r²SCAN+U+rVV10 run on trigonal TlCrSnCl₆ [No. 149] finished: size of the spin moment per chromium atom with spin-orbit interaction included = 2.73 μB